{"formula": "gaseous Zr(OMe)4(NHMe2)", "case": "name: (dimethylamine)tetramethoxozirconium", "xc": "ωB97M-V//ωB97X-D3(BJ)", "contribution of oxygen 2p atomic orbitals to the molecular orbital that loses an electron on vertical ionization [%]": 79, "contribution of hydrogen 1s atomic orbitals to the molecular orbital that loses an electron on vertical ionization [%]": 14, "contribution of carbon 2p atomic orbitals to the molecular orbital that loses an electron on vertical ionization [%]": 5, "hole-orbital RMS radius (vertical ionisation) [Å]": 2.3}
{"formula": "gaseous Sn(vinyl)2", "case": "name: divinyltin", "xc": "G0W0@ωB97X-D3(BJ)//ωB97X-D3(BJ)", "BE of occupied level 1 (levels counted from the highest, degeneracies grouped) [eV]": 8.3}
{"formula": "wurtzite GaN", "case": "Mn_Ga–As_N complex, charge 0, spin 2, about C3v symmetry, nucleus: Ga with 3 N at 1.93 to 1.94 Å and 1 As at 2.30 Å, 3.86 Å from the atom with the most spin, mean of 3 alike", "xc": "DFT-HSE06", "C_Q(⁶⁹Ga) [MHz]": 8.78, "nuclear quadrupole coupling asymmetry η": 0.84, "spin-up minus spin-down electron count in the atom's Voronoi cell [electrons]": 0.001, "PAW-sphere s spin population of the atom [electrons]": 0.002, "integrated p spin density inside the atomic PAW sphere [electrons]": 0.004, "d contribution to the site's PAW-sphere spin magnetisation [electrons]": -0.001}
{"formula": "reaction Ru(CH2CHCHCH2)(PhEt)* + O* → Ru(CH2CHCCH2)(PhEt)* + OH* on Ru(10-15) precovered with 5.9 O per nm²", "case": "1.69 nm² cell, PhEt: ethylbenzene", "xc": "r2SCAN+rVV10//rev-vdW-DF2", "remark": "the same calculation in rev-vdW-DF2 missed its lab check on clean surfaces' barriers; the layer rearranges into a higher form than its reference, and a lower one may exist; the search may have missed a lower arrangement of the layer", "ΔE‡ from the separately adsorbed reactants [eV]": 1.73}
{"formula": "clean Si(111)-(2×2) adatom surface", "case": "band of the Si-Ge stretch of GeH3 bonded to Si (mixed with the motion of the slab's own bonds; 2 modes per cell) at the reacting site after the step Ge2H6(g) → GeH3* + GeH3* (at an adatom and the nearest rest atom (bare Si and bare Si)), slab model with a cell area of 1.5 nm²", "xc": "r2SCAN+rVV10", "remark": "the product may have lower forms; less sure, as it couples to atoms that were held", "portion of the band attributable to the stated motion [%]": 63}
{"formula": "4H-SiC", "case": "Sc_Si–Cl_C complex, 4H polytype, -2 charge state, C1 symmetry", "xc": "HSE06 at r2SCAN's lattice", "d_min(Cl–Si) at the defect [Å]": 2.134}
{"formula": "glassy Si4O5N2", "case": "reaction Si-N + H2 → Si-H + H-N of one molecule with one Si-N bond, bond length 1.84 Å, site chosen for a low transition state and low product, attacked atom Si (3 O, 1 N), leaving atom N (3 Si, at 110° and 142° to the bond)", "xc": "r2SCAN+rVV10", "remark": "a learned potential made the glass", "calculated band gap E_g at Γ of the pristine host (no molecule present) [eV]": 4.25, "calculated zone-center band gap of the supercell with the intact molecule next to the reaction site [eV]": 4.35, "calculated E_g(Γ) at the transition state [eV]": 3.73, "calculated band gap E_g of the simulation cell (Γ point, product) [eV]": 4.62}
{"formula": "hydroxylated α-Al2O3(0001) surface (15.3 bridging OH nm⁻²)", "case": "reaction O-SiMe3* + [AlMe2(OiPr)]2 → O-Al2Me3(OiPr)2* + SiMe4 (inhibitor's displacement; following O-H* + SiMe3(NMe2) → O-SiMe3* + HNMe2; the grafted Si is bonded to one O of the surface), 1.37 nm² simulation cell", "xc": "transition-state theory on r2SCAN+rVV10", "remark": "not checked against measurements", "log k (base 10, s⁻¹) referenced to the adsorbed state, T = 100 °C": -40.2, "log k (base 10, s⁻¹) referenced to the adsorbed state, T = 200 °C": -29.1, "log k (base 10, s⁻¹) referenced to the adsorbed state, T = 300 °C": -21.8, "log k (base 10, s⁻¹) referenced to the adsorbed state, T = 400 °C": -16.7}
{"formula": "a regular Hf atom (as a self-trapping site) near the interface of amorphous HfO2 on amorphous InGaZn4O7", "case": "3.4 Å into the amorphous HfO2 from interface 2, at a site bonded to 6 O", "xc": "HISS", "remark": "one site in one model; shallow levels aren't counted", "Fermi-level-independent charge state in the band gap of amorphous InGaZn4O7 [e]": 0.00}
{"formula": "non-crystalline Al2O3 layer over a non-crystalline In3GaZn2O8 underlayer", "case": "O atom (bonded to 1 H at 0.98 Å, 1 Ga at 1.97 Å, 1 Zn at 2.02 Å and 1 In at 2.42 Å; bonded to the added H; 1.6 Å into the amorphous In3GaZn2O8 from the interface) at an In vacancy with added H (charge +1; spin moment 1 μB; 1.6 Å into the amorphous In3GaZn2O8 from the interface) in a stack", "xc": "PBEsol ΔSCF on HSE06 geometries", "remark": "atoms' shifts narrowly missed their lab check; one small model of the interface; the passivant doesn't stay bonded at the defect", "O 1s binding energy shift due to initial-state effects, relative to the line averaged over the interior of the amorphous In3GaZn2O8 before the defect is introduced [eV]": 0.79, "core-hole screening part of the oxygen 1s XPS peak shift from the mean position inside the defect-free amorphous In3GaZn2O8 layer [eV]": 0.87}
{"formula": "slab of GaN with Si3N4-covered polar faces", "case": "N atom (bonded to 2 Si at 1.72 Å and 1 Ga at 1.90 Å; 2.8 Å from the defect's centre; 1.2 Å into the amorphous Si3N4 from the interface at the Ga face (0001) of GaN) at an N dangling bond (backed by two Si and one Ga) (charge 0; spin moment 1 μB; 1.3 Å into the amorphous Si3N4 from the interface at the Ga face (0001) of GaN) in a stack", "xc": "HSE06 ΔSCF", "remark": "atoms' shifts narrowly missed their lab check; one small model of the interface; the mean of any spin-split line; the carrier is trapped on other atoms nearby; includes this model's interface dipole", "N 1s XPS peak shift towards higher binding energy from the mean peak position inside defect-free GaN [eV]": -0.48}
{"formula": "reaction Si2Cl6* → 2 SiCl3* on Si-terminated tetragonal MoSi2(112) precovered with 3.0 (Cp) per nm²", "case": "periodic surface cell of 1.65 square nanometres", "xc": "r2SCAN+rVV10//rev-vdW-DF2", "remark": "the same calculation in rev-vdW-DF2 missed its lab check on clean surfaces' barriers; the surface itself rearranges; the layer rearranges into a higher form than its reference, and a lower one may exist; the search may have missed a lower arrangement of the layer; DFT didn't follow the whole path; further bonds break past the saddle", "E_TS − E_IS, with the adsorbed reactant as initial state [eV]": 2.38, "E_TS − E(gas-phase reactant) [eV]": 1.75}
{"formula": "fifth transition state in the aqueous cleavage of the Ge-O bond of GeF3-OSi(OH)3 (a cluster model of a silicate of Ge) by H3PO4", "case": "3 further explicit waters, etchant at 1 mol/L, associative path; at this point: H transfer", "xc": "B3LYP-D4/C-PCM", "Ge-O bond distance (bond to the leaving group) [Å]": 1.976, "imaginary frequency magnitude [cm⁻¹]": 616}
{"formula": "cubic Y2O3", "sg": "Ia-3", "case": "V_O–Al_Y complex, charge 0, C1 symmetry, local vibrational mode: the only one found about its light atoms, mostly of atoms other than the defect's Al", "xc": "RPBE at r2SCAN's lattice", "remark": "its lab check passed, but had no case like this; may lie within the host's longitudinal optical band", "harm. freq. [cm⁻¹]": 609}
{"formula": "polar orthorhombic (Pca21) ZrO2 with S on 6.25% of the anion sites", "case": "stress-free, Zr32O60S4 cell, uniform polarization reversal through the tetragonal structure", "xc": "r2SCAN+rVV10", "remark": "the tetragonal structure is distorted", "average displacement of the anions with respect to the cations [Å]": 0.730, "Z* of an anion averaged over its travel [e]": -1.95}
{"formula": "Ga substituting for Si near the SiO2/GaN interfaces on both polar faces", "case": "3.8 Å into the amorphous SiO2 from interface 2, the N face, (000-1), of GaN against SiO2, at a site bonded to 4 O, Fermi level at the VBM of GaN, against α-Ga and Si", "xc": "HISS", "remark": "one site in one model; a hybrid's energy for a metal is a doubtful reference; not checked against measurements", "defect formation energy in charge state -1 [eV]": 6.42}